Computed values

Sc2TiN3 (I4/mmm) | vdW-DF-C09 (remark: doubtful: it includes the strain energy of another functional's geometry) | enthalpy of formation: -2.39 eV per atom
Ag2CaSnCl6 (R3) | LDA | enthalpy of formation: -1.32 eV per atom
In1 S3 Sc1 (R3c, #161) | BLYP | enthalpy of formation: -1.35 eV per atom
Pd5 Zr1 (Cmmm, #65) | HSE06 | enthalpy of formation: -0.76 eV per atom